DFT results

- clean C54 TiSi₂(001) surface, Co atom (bonded to 7 C, and to Si and Ti of the surface) of intact adsorbed CoCp(CO)2, 0.64 nm⁻² coverage: r2SCAN+rVV10 (remark: the thin slab distorts; the surface is metastable, as it has a lower form; at best metastable, as a reacted form is lower; a bond of the surface opens) shortest bond length Co-C 1.81 Å, longest bond length Co-C 2.09 Å, bond length Co-Si (to the surface) 2.54 Å, bond length Co-Ti (to the surface) 2.69 Å, height above the adsorbate-free surface's top heavy atom 2.1 Å
- bare Cu(111), Co atom (bonded to 7 C, and to Cu of the surface) of intact adsorbed CoCp(CO)2, coverage 1.14 per nm²: r2SCAN+rVV10 shortest bond length Co-C 1.81 Å, longest bond length Co-C 2.19 Å, bond length Co-Cu (to the surface) 2.69 Å, height above the adsorbate-free surface's top heavy atom 2.3 Å
- Ir(111) with a quarter monolayer of O adsorbed at fcc hollows in a (2×2) pattern, Co atom (in C10H10Co2O4; bonded to 3 C and Co, and to 4 Ir of the surface) of reacted dicobalt hexacarbonyl tert-butylacetylene (split into C10H10Co2O4 (on Ir), CO (on Ir and O) and CO2 (with O from the slab, with no bond to the surface)), 0.98 nm⁻² coverage: r2SCAN+rVV10 (remark: other products may be lower) shortest bond length Co-C 1.72 Å, longest bond length Co-C 2.00 Å, bond length Co-Co 2.47 Å, shortest bond length Co-Ir (to the surface) 2.35 Å, longest bond length Co-Ir (to the surface) 3.07 Å, height above the adsorbate-free surface's top heavy atom 0.8 Å
- bare Mo(110), Co atom (bonded to 7 C, and to 4 Mo of the surface) of intact adsorbed CoCp2, coverage 0.89 per nm²: r2SCAN+rVV10 (remark: partly dissociated, with a bond stretched by over 18%) shortest bond length Co-C 2.01 Å, longest bond length Co-C 2.42 Å, shortest bond length Co-Mo (to the surface) 2.53 Å, longest bond length Co-Mo (to the surface) 3.02 Å, height above the adsorbate-free surface's top heavy atom 2.1 Å